- InAu2BiSb2 (R3m, #160), (11-20) surface, 4.6 Å film: PET-OMat-S (machine-learned potential) γ_surf 0.25 J m-2
- SnPb5C2Ge4 (C2, #5): PBEsol+D3 (remark: doubtful: it includes the strain energy of another functional's geometry) ΔH_mix relative to Sn3CGe2 (I-4m2) and Pb3CGe2 (I-4m2) -1.683 meV per atom
- Ta2VB6 (R-3m, #166), neutral vacancy on the vanadium sublattice, 36-atom cell, from the pure elements: DFT (PBE) defect formation energy 0.92 eV
- Ba2AlTaO6 (P4/mmm, #123), neutral vacancy on the Ba sublattice, 40-atom cell: HSE06 hybrid DFT (remark: doubtful) calculated largest E_g near the Fermi energy 1.525 eV, cell spin magnetic moment 2 μ_B
- Hg2Zn3S4Se (R3m, #160), (11-20) surface, 5.9 Å film: PBEsol+D3 (remark: doubtful: it includes the strain energy of another functional's geometry) γ_surf 0.62 J m-2
- hexagonal FeSe (P63/mmc), (11-20) surface, 7.7 Å film: DFT (PBE) calculated energy band gap 0.00 eV
- NiTeSe (P3m1), (11-20) surface, 9.3 Å film: WC D(E) averaged from about 0.2 eV below to about 0.2 eV above E_F 0.543 states/eV per atom
- ZrMo3Te8 (Pm, #6), Bi replacing Te (site 3 of 8), 1 in 16: r2SCAN+D3(BJ) unit-cell edge length a 6.630 angstrom, cell parameter along the b axis 3.519 angstrom, cell parameter along the c axis 13.45 angstrom, average distance from the dopant site to its 3 nearest neighbors 2.928 angstrom, ΔV/V (per-atom volumes) 0.480 %
- Co2CrSi (Fm-3m): DFT (PBE) calculated energy band gap 0.00 eV
- WSSe, Cr replacing W in a sheet, 8.33% Cr: DFT (PBE) (remark: doubtful) ionization potential 4.98 eV
- TiTaRu2 (P4/mmm, #123): PET-OMat-S (machine-learned potential) (remark: without LO-TO splitting) maximum zone-center phonon frequency (no LO-TO splitting) 270 cm⁻¹
- gamma TiAl, (101) surface, 9.2 Å film: DFT-LDA (remark: doubtful: it includes the strain energy of another functional's geometry) γ_surf 1.97 J m-2
- ScInN2 (C2/m), neutral Sc-on-In antisite, 32-atom cell, from the pure elements: PET-OMat-S (machine-learned potential) defect formation energy -4.54 eV
- CoAuSi4 (R-3m, #166), (11-20) surface, 7.8 Å film: WC D(E) averaged from about 0.2 eV below to about 0.2 eV above E_F 0.419 states/eV per atom
- beta-cristobalite SiO2 (I-42d, #122), (110) surface, 8.8 Å film: DFT (PBEsol) mean nearest-neighbour distance 1.592 angstrom, height difference between the highest and lowest nuclei in the film 8.145 angstrom, shortest interatomic distance 1.520 angstrom
- Pb2SnSe2Te (Imm2), (010) surface, 9.3 Å film: DFT (PBEsol) calculated direct band gap 0.496 eV
- Sr2ZrRuO6 (I4/m, #87): r2SCAN meta-GGA formation enthalpy -2.87 eV atom⁻¹
- NbWTe4 (Cm, #8): DFT-LDA calculated energy band gap 0.00 eV
- ZnS, (10-10) slab, about 10 Å thick, with Te for the outermost S: PW91 calculated energy band gap 0.89 eV
- In2Al3P2As3 (R3m): DFT-LDA direction-averaged hole mass m_h (harmonic mean) 0.216 m0
- diamond-cubic Ge, (111) surface, 13.1 Å film, hydrogen-capped: MACE-MPA-0 (machine-learned potential) γ (relative to bulk and molecular H2) 0.289 J m-2
- ScBiSb2Te6 (Cm, #8): r2SCAN+rVV10 (remark: doubtful: it includes the strain energy of another functional's geometry) formation enthalpy -0.47 eV atom⁻¹
- MgZn2S2Se (P3m1, #156), P replacing Se, under +1.5% of biaxial strain in the (0001) plane (on the ordered crystal's own axes), 1 in 4: RPBE energy of substitution 1.88 eV
- TiMo3CN (Imm2, #44): MACE-MPA-0 (machine-learned potential) formation enthalpy -0.38 eV atom⁻¹
- galena (PbS): r2SCAN meta-GGA unit-cell edge length a 5.975 angstrom [measured: a = 5.936 Å (cubic, 299 K)]
- Rb2CdHgF6 (Fm-3m): WC (remark: doubtful: the cell and its end members may not have kept one structure) ΔH_mix relative to RbCdF3 (Pm-3m) and RbHgF3 (Pm-3m) 1.313 meV per atom
- Al4SbAs3 (P-43m, #215), neutral vacancy on the Sb sublattice, 32-atom cell: DFT (PBE) average outward movement of the atoms coordinating the defect site -0.336 angstrom, maximum host-atom displacement 0.336 angstrom
- PtPdGe2 (Pmn2_1, #31), (010) surface, 17.2 Å film: DFT (PBEsol) γ_surf 1.59 J m-2
- Ga2SeS (P-3m1, #164), nanosheet, 3 layers: PET-OMAD-S+D3(BJ) (machine-learned potential) cleaving energy 0.48 J m-2
- Ga2Al3P5 (Cm), (010) surface, 5.8 Å film: DFT-LDA (remark: doubtful: it includes the strain energy of another functional's geometry) γ_surf 1.10 J m-2
- Fe2CoNi (Pmmm, #47): EAM (force field) (remark: without LO-TO splitting) maximum zone-center phonon frequency (no LO-TO splitting) 297 cm⁻¹
- NbMoB4 (P6/mmm, #191), neutral Mo antisite on the Nb site, 24-atom cell, from the pure elements: MACE-MPA-0 (machine-learned potential) defect formation energy 1.36 eV